{"compound": "TlKF₂ (thallium potassium fluoride)", "space_group": "R3̄m", "method": "PBEsol", "hole effective mass mh* harmonically averaged over directions [mₑ]": 3.062, "VRH shear modulus G [GPa]": 14.49, "Hill-averaged Young's modulus [GPa]": 38.34, "c11 [GPa]": 52.50, "c12 [GPa]": 22.75}
{"compound": "ordered Ga₀.₅Al₀.₅BN₂", "space_group": "Cm", "method": "LAK", "hole effective mass mh* harmonically averaged over directions [mₑ]": 0.816}
{"compound": "Na₄BaP₂ (sodium barium phosphide)", "space_group": "R3̄m", "method": "WC", "hole effective mass mh* harmonically averaged over directions [mₑ]": 0.695, "VRH shear modulus G [GPa]": 19.04, "Hill-averaged Young's modulus [GPa]": 47.32, "c11 [GPa]": 64.23, "c12 [GPa]": 22.36}
{"compound": "Cs₃Ag₂I (cesium silver iodide)", "space_group": "P4/mmm", "method": "r2SCAN", "hole effective mass mh* harmonically averaged over directions [mₑ]": 0.225}
{"compound": "GdY3O4F4", "space_group": "Cm", "method": "PBEsol", "remark": "doubtful", "hole effective mass mh* harmonically averaged over directions [mₑ]": 3.191}
{"compound": "SnPbSi₆ (tin lead silicide)", "space_group": "P4̄2m", "method": "HLE17", "hole effective mass mh* harmonically averaged over directions [mₑ]": 0.128}
{"compound": "ordered Cd₀.₅Mg₀.₅S₀.₅Se₀.₅", "space_group": "Cm", "method": "r2SCAN+D3(BJ)-ATM", "remark": "doubtful", "hole effective mass mh* harmonically averaged over directions [mₑ]": 0.642}
{"compound": "Zn₇Se₅Te₂", "space_group": "R3m", "method": "r2SCAN", "hole effective mass mh* harmonically averaged over directions [mₑ]": 0.289}
{"compound": "CaPdO₃ (calcium palladium oxide)", "space_group": "P6₃22", "method": "LDA", "remark": "doubtful", "hole effective mass mh* harmonically averaged over directions [mₑ]": 2.795}
{"compound": "ScInAlN₃ (scandium indium aluminum nitride)", "space_group": "P3m1", "method": "vdW-DF-cx", "remark": "doubtful", "hole effective mass mh* harmonically averaged over directions [mₑ]": 0.688}
{"compound": "KCdTlCl₆ (potassium cadmium thallium chloride)", "space_group": "P312", "method": "PBEsol", "remark": "doubtful: two programs disagree under PBEsol", "hole effective mass mh* harmonically averaged over directions [mₑ]": 4.995}
{"compound": "RbBe₃ZnPAs₂", "space_group": "Pmm2", "method": "r2SCAN", "hole effective mass mh* harmonically averaged over directions [mₑ]": 0.298}
{"compound": "ordered In₀.₂Al₀.₈P", "space_group": "I4̄", "method": "r2SCAN", "hole effective mass mh* harmonically averaged over directions [mₑ]": 0.342}
{"compound": "Li₂AgPS₄", "space_group": "I4̄2m", "method": "optB88-vdW", "hole effective mass mh* harmonically averaged over directions [mₑ]": 1.043}
{"compound": "YSc₂AlN₄ (yttrium scandium aluminum nitride)", "space_group": "Cmmm", "method": "v2-sregTM", "hole effective mass mh* harmonically averaged over directions [mₑ]": 0.374}
{"compound": "YGe2TaO8", "space_group": "I-4m2", "method": "PBEsol", "hole effective mass mh* harmonically averaged over directions [mₑ]": 2.587, "VRH shear modulus G [GPa]": 83.81, "Hill-averaged Young's modulus [GPa]": 220.5, "c11 [GPa]": 354.2, "c12 [GPa]": 68.67}
{"compound": "AgBa2TlI6", "space_group": "R3", "method": "r2SCAN", "hole effective mass mh* harmonically averaged over directions [mₑ]": 0.959}
{"compound": "BaZrN₂ (barium zirconium nitride)", "space_group": "I4̄2d", "method": "PBEsol", "hole effective mass mh* harmonically averaged over directions [mₑ]": 0.885, "VRH shear modulus G [GPa]": 27.83, "Hill-averaged Young's modulus [GPa]": 75.33, "c11 [GPa]": 182.6, "c12 [GPa]": 67.81, "c13 [GPa]": 72.48}
{"compound": "KIn₂TaSe₄ (potassium indium tantalum selenide)", "space_group": "I4̄2m", "method": "PBEsol", "hole effective mass mh* harmonically averaged over directions [mₑ]": 0.448, "VRH shear modulus G [GPa]": 7.03, "Hill-averaged Young's modulus [GPa]": 19.00, "c11 [GPa]": 57.30, "c12 [GPa]": 9.64, "c13 [GPa]": 8.63}
{"compound": "Ag₂SiS₃", "space_group": "Cc", "method": "r2SCAN", "remark": "doubtful", "hole effective mass mh* harmonically averaged over directions [mₑ]": 1.719}
{"compound": "ordered ZnSnSb₀.₅P₁.₅", "space_group": "C2", "method": "PBEsol", "remark": "doubtful: the gap is so narrow that the bands may be inverted", "hole effective mass mh* harmonically averaged over directions [mₑ]": 0.078}
{"compound": "ordered CsLiCdSe₁.₅S₀.₅", "space_group": "C2", "method": "PBEsol", "hole effective mass mh* harmonically averaged over directions [mₑ]": 0.560, "VRH shear modulus G [GPa]": 15.18, "Hill-averaged Young's modulus [GPa]": 37.93, "Hill-averaged Poisson ratio": 0.249, "aggregate compressional wave velocity VP [km/s]": 3.079}
{"compound": "Mg₃GeC₂N₆", "space_group": "C2/m", "method": "HSE06", "hole effective mass mh* harmonically averaged over directions [mₑ]": 1.027}
{"compound": "AsP₇S₁₂", "space_group": "P1", "method": "rVV10", "hole effective mass mh* harmonically averaged over directions [mₑ]": 1.434, "VRH shear modulus G [GPa]": 11.69, "Hill-averaged Young's modulus [GPa]": 29.57, "highest Gamma-point phonon wavenumber of the calculated cell [cm^-1]": 476.0, "ΔH_mix relative to As₂S₃ (P21/c) and P₂S₃ (P21/c) [meV/atom]": -0.291, "Hill-averaged Poisson ratio": 0.265}
{"compound": "GaAsO₃", "space_group": "R3m", "method": "PBEsol", "hole effective mass mh* harmonically averaged over directions [mₑ]": 1.577, "c11 [GPa]": 219.1, "c12 [GPa]": 125.5, "c13 [GPa]": 33.56, "c33 [GPa]": 129.7}
{"compound": "KCaSb (potassium calcium antimonide)", "space_group": "P4/nmm", "method": "r2SCAN", "remark": "doubtful", "hole effective mass mh* harmonically averaged over directions [mₑ]": 2.252}
{"compound": "BeHg₂ZnS₄ (beryllium mercury zinc sulfide)", "space_group": "P3m1", "method": "r2SCAN", "hole effective mass mh* harmonically averaged over directions [mₑ]": 0.362}
{"compound": "ordered PbSbO₂I₀.₅Br₀.₅", "space_group": "Pm", "method": "AM05", "hole effective mass mh* harmonically averaged over directions [mₑ]": 1.181, "ΔH_mix relative to PbSbO₂I (P21/m) and PbSbO₂Br (P21/m) [meV/atom]": 2.705}
{"compound": "Ag2InGaGeO6", "space_group": "C2", "method": "r2SCAN", "hole effective mass mh* harmonically averaged over directions [mₑ]": 1.808, "highest Gamma-point phonon wavenumber of the calculated cell [cm^-1]": 652.7, "ΔH_mix relative to Ag₂In₂GeO₆ (C2/m) and Ag₂Ga₂GeO₆ (C2/m) [meV/atom]": 14.89}
{"compound": "SnC₂N₂Se₂", "space_group": "P1̄", "method": "MGGAC", "hole effective mass mh* harmonically averaged over directions [mₑ]": 0.690}
{"compound": "ordered GaP₀.₈As₀.₂", "space_group": "R3m", "method": "r2SCAN+SOC", "hole effective mass mh* harmonically averaged over directions [mₑ]": 0.231}
{"compound": "YAlN2", "space_group": "P3m1", "method": "LDA", "hole effective mass mh* harmonically averaged over directions [mₑ]": 1.721}